First-principles data

| Formula | Symmetry | Case | Theory | ΔE vs. the undeformed cell [meV/atom] | Mean in-plane normal stress in the tension-positive convention [GPa] |
|---|---|---|---|---|---|
| PbZn3Se2Te2 | Cm | -2.4% biaxial strain in the (010) plane | SevenNet-l3i5+D3(BJ) (machine-learned potential) | 5.239 | -1.201 |
| scheelite-type NaO4I | I41/a | +1.5% biaxial strain in the (001) plane | PET-OMAD-S+D3(BJ) (machine-learned potential) | 1.314 | 0.983 |